DFT results

Sr2Pd6AsTe [Pmmn] by r²SCAN => mean Sr Bader volume 19.1 Å3, mean Pd Bader volume 22.0 Å3, mean As Bader volume 18.8 Å3, mean Te Bader volume 26.4 Å3